Computed values

PBEsol run on magnesium aluminum tin oxide MgAl2SnO6 in R32, rhombohedral, P = 4 GPa finished: mh* (harmonic average over directions) = 0.663 mₑ
RPBE run on MgCdS2 in R3m, +2% biaxial strain in the (0001) plane, other dimensions held finished: mh* (harmonic average over directions) = 0.502 mₑ, ΔE vs. the undeformed cell = 6.984 meV atom⁻¹, average in-plane stress (tensile positive) = 2.115 GPa
PBE run on Mg2SnSiO6 in R3 (remark: doubtful) finished: mh* (harmonic average over directions) = 2.093 mₑ
LDA run on delafossite ScCuO2 in R-3m (remark: doubtful) finished: mh* (harmonic average over directions) = 0.892 mₑ
PBEsol run on indium scandium oxide In3ScO6 in R3, rhombohedral (remark: doubtful) finished: mh* (harmonic average over directions) = 1.975 mₑ
PBE+D3(BJ) run on BiSbTe3, freestanding sheet, under an in-plane biaxial strain of +1.5% finished: mh* (harmonic average over directions) = 0.641 mₑ
r2SCAN run on Ga4TeSeS2, freestanding sheet finished: mh* (harmonic average over directions) = 0.215 mₑ
r2SCAN run on Pb4SSeTe2 in Pmm2, -0.8% biaxial strain in the (001) plane (remark: doubtful) finished: mh* (harmonic average over directions) = 0.129 mₑ
r2SCAN run on NaBiTi2O6 in C2/m, +2% biaxial strain in the (100) plane (remark: doubtful) finished: mh* (harmonic average over directions) = 1.319 mₑ
PBE run on AlB2N3 in Cmc21, +0.8% biaxial strain in the (010) plane (remark: doubtful) finished: mh* (harmonic average over directions) = 1.064 mₑ
PBE run on Li2TaNbO6 in C2/m finished: mh* (harmonic average over directions) = 1.628 mₑ, relative energy vs. C2 ordering = -0.744 meV atom⁻¹
r2SCAN+SOC run on ordered Hf0.75Zr0.25O2 in I-42m, tetragonal (remark: doubtful) finished: mh* (harmonic average over directions) = 1.289 mₑ
PBEsol run on Al3P2As in Imm2, orthorhombic finished: mh* (harmonic average over directions) = 0.351 mₑ, Hill-averaged shear modulus GH = 43.64 GPa, aggregate Young's modulus Y (VRH) = 111.2 GPa, ν (Hill average) = 0.274, theoretical Vickers hardness (Hv, empirical model) = 6.589 GPa
PBEsol run on zinc indium gallium oxide Zn3InGaO6 in R3m, rhombohedral, biaxially strained by +3.6% in the (0001) plane, cell otherwise fixed (remark: doubtful: the differences between the cells may be largely numerical noise or rounding) finished: mh* (harmonic average over directions) = 0.844 mₑ
PBE run on strontium iodide SrI2 in Fm-3m, cubic, -1.5% equibiaxial strain in (001) finished: mh* (harmonic average over directions) = 0.601 mₑ, ΔE vs. the undeformed cell = 4.379 meV atom⁻¹, average in-plane stress (tensile positive) = -0.859 GPa
PBEsol run on tantalum niobium oxide TaNbO5 in P21/m, monoclinic, -0.8% equibiaxial strain in (001) finished: mh* (harmonic average over directions) = 2.438 mₑ
RPBE run on Ge3Si3N8 in R3, +4.5% shear strain between [0001] and [11-20] (remark: doubtful) finished: mh* (harmonic average over directions) = 1.289 mₑ
SCAN run on GaSe, sheet finished: mh* (harmonic average over directions) = 2.487 mₑ
PBEsol run on indium gallium aluminum oxide InGaAl2O6 in R3, rhombohedral, -1.2% equibiaxial strain in (10-10) (remark: doubtful) finished: mh* (harmonic average over directions) = 1.736 mₑ
PBE run on strontium calcium zirconium oxide Sr2CaZr2O7 in I4mm, tetragonal finished: mh* (harmonic average over directions) = 1.401 mₑ
TPSS run on ordered AlAs0.5Sb0.5 in P-4m2, tetragonal finished: mh* (harmonic average over directions) = 0.203 mₑ
PBEsol run on Li2BiSbO6 in R3 finished: mh* (harmonic average over directions) = 2.044 mₑ
vdW-DF-C09 run on yttrium niobium oxide YNbO4 in Cmmm, orthorhombic finished: mh* (harmonic average over directions) = 2.229 mₑ
revPBE+D3(BJ) run on magnesium zinc oxide Mg2ZnO3 in P-3m1, trigonal, [0001] axis strained uniaxially by +1% finished: mh* (harmonic average over directions) = 1.084 mₑ, ΔE vs. the undeformed cell = 0.795 meV atom⁻¹, applied uniaxial stress (σ > 0 for tension) = 2.718 GPa